| formula | case | method | remark | result |
|---|---|---|---|---|
| a-Si4O5N2 | one CO molecule, at one supercell's bottleneck, ringed by 6 Si, 1 N and 5 O atoms and centred 1.98 Å from the nearest atom of the empty host, with a closest C–O contact of 2.39 Å | r²SCAN on r²SCAN+rVV10 geometries | not checked against measurements; a learned potential made the glass; for the intact gas, which may also react with the glass; a lower site may be missing | percolation barrier for diffusion through the glass, measured from the deepest site 1.89 eV |
| sp²-bonded a-BN | one Ne atom | r²SCAN+rVV10 | not checked against measurements; the glass is a bond-switching model; in some cells counted from a lower form of the glass | median diffusion barrier over 5 cells (highest point on the lowest-barrier path through the glass, relative to the lowest-energy site) 1.75 eV; E_top − E_site for diffusion, ZPE included (highest point of the easiest path through the glass above the lowest-energy site, 5-cell median) 1.77 eV |
| a-SiN:H with 20 at.% H (Si44N62H26 model) | one NH3 molecule, single-cell bottleneck, ring: 7 Si + 7 N, centre to nearest atom of unperturbed glass: 1.45 Å, shortest contact: H–H 1.67 Å | rev-vdW-DF2 on r²SCAN+rVV10 geometries | not checked against measurements; the glass is a bond-switching model; bonds of the glass change; for the intact gas, which may also react with the glass; a lower path may be missing; counted from a lower form of the glass | percolation barrier for diffusion through the glass, measured from the deepest site 3.22 eV |
| a-AlN | one Ar atom, at the migration bottleneck of one model cell, inside a ring containing 6 Al and 6 N, centre 1.91 Å from the nearest atom of the guest-free glass, minimum guest–host distance 2.25 Å (Ar–Al) | rev-vdW-DF2 on r²SCAN+rVV10 geometries | not checked against measurements; a learned potential made the glass; bonds of the glass change; a lower path may be missing; counted from a lower form of the glass | percolation barrier for diffusion through the glass, measured from the deepest site 4.51 eV |
| hydrogenated amorphous SiCN with 21 atomic percent hydrogen (simulated as Si46N32C26H28) | one Kr atom | r²SCAN on r²SCAN+rVV10 geometries | not checked against measurements; the glass is a bond-switching model; in some cells counted from a lower form of the glass | median diffusion barrier over 5 cells (highest point on the lowest-barrier path through the glass, relative to the lowest-energy site) 3.09 eV |
| H-containing amorphous SiBCN (8 at.% H, simulated as Si28B24N54C8H10) | one N2 molecule | r²SCAN on r²SCAN+rVV10 geometries | not checked against measurements; the glass is a bond-switching model; for the intact gas, which may also react with the glass; in some cells counted from a lower form of the glass, or what the saddle joins is unconfirmed, or the top is approximate, as no saddle converged | median diffusion barrier over 5 cells (highest point on the lowest-barrier path through the glass, relative to the lowest-energy site) 1.69 eV |
| B- and P-doped silica glass with B:P:Si = 3:2:14 (simulated as Si28B6P4O75) | one NH3 molecule, at the limiting constriction of one cell, ringed by 8 Si, 3 B, 1 P and 12 O atoms, centre 2.08 Å from the nearest atom of the unperturbed matrix, nearest contact H–O at 1.91 Å | PBE0-D3(BJ) on r²SCAN+rVV10 geometries | not checked against measurements; the glass is a bond-switching model; a lower path may be missing; a structure isn't fully relaxed | percolation barrier for diffusion through the glass, measured from the deepest site 1.62 eV |
| ordinary-density a-SiO2 constructed with a bond-switching algorithm | one triplet O2 molecule, at the bottleneck of one simulation cell, in a ring of 7 Si and 7 O, centered 2.46 Å from the nearest atom of the unperturbed glass, shortest O–O contact 2.52 Å | r²SCAN on r²SCAN+rVV10 geometries | the same calculation in r2SCAN+rVV10 missed its lab check on average over such films; the glass is a bond-switching model; the search can miss sites where the gas takes an electron or reacts; a structure isn't fully relaxed | percolation barrier for diffusion through the glass, measured from the deepest site 0.75 eV |